Within PBEsol, antipolar orthorhombic (Pbca) Hf$_{0.5}$Zr$_{0.5}$O$_2$ doped with 6.25 cat.% Sc, charge-compensated by oxygen vacancies on 1.56% of the O sites (clamped to the polar phase's (001) plane at +2% biaxial strain, in its own lowest orientation, one quasi-random Hf15Zr15Sc2O63 cell) (remark: not checked against measurements) is found to have a calculated band gap (counting any defect levels) of 3.62 eV.

antipolar orthorhombic (Pbca) Hf0.5Zr0.5O2 with C on 6.25% of the cation sites (stress-free, one quasi-random Hf15Zr15C2O64 cell) was studied in r²SCAN+rVV10 (remark: not checked against measurements), where its calculated band gap (counting any defect levels) equals 4.11 eV.

Within HSE06 on r²SCAN+rVV10 geometries, ilmenite-structured PbHfO$_3$ (stress-free, space group R-3) (remark: not checked against measurements; the ilmenite-type cell's phonons weren't tested) is found to have a calculated band gap of 4.00 eV.

Within HSE06 on r²SCAN+rVV10 geometries, polar orthorhombic (Pca21) ZrO$_2$ with Ba on 3.12% of the cation sites and compensating vacancies on 1.56% of the O sites ((001) film at 0% biaxial strain, one quasi-random Zr31BaO63 cell) (remark: not checked against measurements) is found to have a calculated band gap (counting any defect levels) of 5.29 eV.

Within LDA, polar orthorhombic (Pca21) Hf0.5Zr0.5O2 with La on 6.25% of the cation sites and compensating vacancies on 1.56% of the O sites ((001) film at 0% biaxial strain, one quasi-random Hf15Zr15La2O63 cell) (remark: not checked against measurements) is found to have a calculated band gap (counting any defect levels) of 3.45 eV.

polar orthorhombic (Pca21) ZrO$_2$ with Mg on 3.12% of the cation sites and compensating vacancies on 1.56% of the O sites ((111) film at -2% biaxial strain, one quasi-random Zr31MgO63 cell) was studied in r2SCAN (remark: not checked against measurements), where its calculated band gap (counting any defect levels) equals 4.08 eV.

a brookite (TiO$_2$)_8 cell with 1 O missing and 2 Nd occupying Ti positions (lowest arrangement found, stress-free, space group P-1) was studied in HSE06 on r²SCAN+rVV10 geometries (remark: not checked against measurements; the brookite cell is probably only metastable; the brookite cell is partly reconstructed; the brookite cell's phonons weren't tested; 4f levels left out), where its calculated band gap equals 4.85 eV.

tetragonal (P42/nmc) ZrO2 with Cd on 6.25% of the cation sites and compensating vacancies on 3.12% of the O sites (stress-free, one quasi-random Zr30Cd2O62 cell) was studied in HSE06 (remark: not checked against measurements; the tetragonal cell is distorted, and is tetragonal only on average), where its calculated band gap (counting any defect levels) equals 5.23 eV.

rutile TiO2 with 2 Sc for Ti and 1 O vacancy in 8 formula units (lowest arrangement found, stress-free, space group Imm2) was studied in DD-PBE0 on r²SCAN+rVV10 geometries (remark: not checked against measurements), where its calculated band gap equals 3.88 eV.

wurtzite AlN doped with 50% In on the cation sites (stress-free, one quasi-random Al24In24N48 cell, uniform polarization reversal through the layered hexagonal structure) was studied in HSE06 on r²SCAN+rVV10 geometries, where its calculated band gap (at the transition state) equals 2.14 eV.

wurtzite-structure Al$_{0.67}$Sc$_{0.33}$N containing 4.17 at.% zinc and 4.17 at.% hafnium relative to total cations (stress-free, one quasi-random Al28Sc16Hf2Zn2N48 cell) was studied in LDA (remark: the same calculation in HSE06 missed its lab check), where its calculated band gap (counting any defect levels) equals 2.74 eV.

Within LDA, Na-substituted wurtzite Zn$_{0.67}$Mg$_{0.33}$O, 4.17% on cation sites, with 2.08% of O sites vacant to compensate (stress-free, one quasi-random Zn30Mg16Na2O47 cell) (remark: the same calculation in HSE06 missed its lab check) is found to have a calculated band gap (counting any defect levels) of 1.46 eV.